DFT results

crystal & space group & case & method & result \\
\hline
GeScSbTe4 & I-4m2 & +1.5% uniaxial strain along [001] & DFT (PBE) & strain energy 1.938 meV per atom; uniaxial stress (+ tensile, − compressive) 1.328 GPa \\
NbP & I41md & +1.5% (100) biaxial strain, out-of-plane dimension fixed & PET-MAD-S 1.6 (machine-learned potential) & strain energy 8.261 meV per atom; avg. in-plane stress (+ = tension) 5.405 GPa \\
wurtzite GaAs & P63mc & ε_[11-20] = -0.75%, uniaxial & PET-MAD-S 1.6 (machine-learned potential) & strain energy 0.428 meV per atom; uniaxial stress (+ tensile, − compressive) -0.811 GPa \\
L21 TiCo2Mn & - & applied [110]–[001] shear of +1.2% & PET-OMat-S (machine-learned potential) & strain energy 0.576 meV per atom; σ_shear 1.240 GPa \\
BiOF & R-3m & -3.6% (0001) biaxial strain, out-of-plane dimension fixed & SevenNet-l3i5 (machine-learned potential) & strain energy 24.60 meV per atom; avg. in-plane stress (+ = tension) -7.435 GPa \\
Li2TaNbO6 & R3 & +1% (0001) biaxial strain & SevenNet-l3i5+D3(BJ) (machine-learned potential) & strain energy 1.378 meV per atom; avg. in-plane stress (+ = tension) 2.052 GPa \\
CsKSnCl6 & F-43m & ε_[001] = -1.6%, uniaxial & MACE-MPA-0 (machine-learned potential) & strain energy 0.262 meV per atom; uniaxial stress (+ tensile, − compressive) -0.160 GPa \\
Hg3AsSe4I & - & two-dimensional structure, biaxial in-plane strain ε = +0.5% & SevenNet-l3i5 (machine-learned potential) & strain energy 0.194 meV per atom; avg. in-plane σ2D (tension > 0) 0.106 N/m \\
ScInGaAlO6 & R3 & -1.5% (0001) biaxial strain & MACE-MPA-0 (machine-learned potential) & strain energy 5.906 meV per atom; avg. in-plane stress (+ = tension) -5.869 GPa \\
trigonal K3NaCr2O8 & - & ε_[0001] = -2%, uniaxial & DFT (PBE) & strain energy 1.510 meV per atom; uniaxial stress (+ tensile, − compressive) -1.350 GPa \\
FePtPdNi & Pmm2 & +3.6% (001) biaxial strain & MACE-MPA-0 (machine-learned potential) & strain energy 23.88 meV per atom; avg. in-plane stress (+ = tension) 7.045 GPa \\
Cd3SeTe2 & P3m1 & ε_[1-100] = +1%, uniaxial & DFT (PBE) & strain energy 0.339 meV per atom; uniaxial stress (+ tensile, − compressive) 0.384 GPa \\